Calculated properties

tetragonal ordered Mg₁.₅Zn₀.₅Au [P4/mmm], platinum substituting for gold, sublattice concentration 1/16
functional: r²SCAN
ΔE_sub: -0.6 eV

V-Ir-Cu-Ga compound VIrCuGa, (110) thin film, t ≈ 10 Å, outermost Cu atoms replaced with Au
functional: HSE06
remark: doubtful: a missing or small moment may come from starting with too little spin, or none
density of states N(E) averaged over approximately EF ± 0.2 eV: 0.474 states/eV per atom

monoclinic aluminum oxide [C2/c], (0 1 0)-oriented surface, t_film = 11.5 Å
functional: TASK
EA: 1.2 eV
measured: Al2O3 (phase not stated): electron affinity 1.35 eV

chalcopyrite cadmium tin phosphide, rhenium substituting for tin, sublattice concentration 1/10
functional: B3LYP
theoretical largest spacing between adjacent energy levels near the Fermi level: 1.009 eV
theoretical energy separation between the highest filled and lowest empty states: 1.009 eV
net spin magnetic moment per cell: 1 μB
largest single-site spin moment (m_max): 0.487 μB
measured: undoped CdSnP2 (chalcopyrite, I-42d): band gap 1.16 eV

triclinic SbBrCl₃ [P1]
functional: HSE06+D3(BJ)
theoretical energy separation between the highest filled and lowest empty states: 2.394 eV

monoclinic scandium zirconium cobalt germanide ScZrCoGe₂ [C2/m], neutral cobalt-on-scandium antisite, supercell of 30 atoms
functional: r²SCAN
density of states N(E) averaged over approximately EF ± 0.4 eV: 0.568 states/eV per atom
spin polarization near the Fermi level: -3.67 %
net spin magnetic moment per cell: 6.152 μB
largest single-site spin moment (m_max): 1.900 μB

tetragonal Sc-Ru-Ga compound Sc₃Ru₂Ga [P4/mmm]
functional: PET-MAD-S 1.6 (machine-learned potential)
elastic constant C44: 49.20 GPa
νH: 0.274
aggregate compressional wave velocity VP: 5.414 km/s
transverse acoustic velocity vT in polycrystalline form: 3.021 km/s
Debye temperature from elastic constants: 389.0 K

tetragonal Ca-Au-Zn-Sn compound Ca₂Au₄Zn₃Sn [P4̄m2], neutral calcium-on-zinc antisite (5-fold site), supercell of 30 atoms
functional: PBEsol
density of states N(E) averaged over approximately EF ± 0.4 eV: 0.397 states/eV per atom

cubic Ti-Ir-Al compound TiIrAl₃ [Pm3̄m], neutral boron at an interstitial site, supercell of 30 atoms
functional: v2-sregTM
density of states N(E) averaged over approximately EF ± 0.4 eV: 0.734 states/eV per atom
spin polarization near the Fermi level: 30.79 %
net spin magnetic moment per cell: 5.921 μB
largest single-site spin moment (m_max): 0.665 μB

BaSrSiO4 [P21/m], neutral Ba vacancy, 28-atom cell, from the pure elements
functional: PBEsol
E_form: 9.2 eV

orthorhombic ordered Mg₀.₅Cd₀.₂₅Hg₀.₂₅Te [Amm2], iodine substituting for tellurium (next to 1 Cd, 1 Hg and 2 Mg), sublattice concentration 1/16
functional: HSE06
theoretical largest spacing between adjacent energy levels near the Fermi level: 1.518 eV
theoretical energy separation between the highest filled and lowest empty states: 0.000 eV

monoclinic Ta-Ru compound Ta₁₁Ru [C2/m], neutral oxygen at an interstitial site, tantalum-rich, 24 atoms/cell
functional: mBEEF
remark: doubtful: it includes the strain energy of another functional's geometry
E_form: -3.6 eV